{"formula": "amorphous InGaZnO4 with 6.9 OH per nm²", "case": "N atom (bonded to 2 C and Sn; accepting an H bond from O) of intact adsorbed Sn(NMe2)4, coverage 0.86 per nm²", "xc": "HSE06 ΔSCF on r2SCAN+rVV10 geometries", "remark": "its lab check passed, but had no case like this; one small patch, and a learned potential made the glass; the surface is metastable, as it has a lower form; at best metastable, as a reacted form is lower", "N 1s BE (vs. E_vac of the adsorbate-free surface, one-point calibration to experiment) [eV]": 403.62}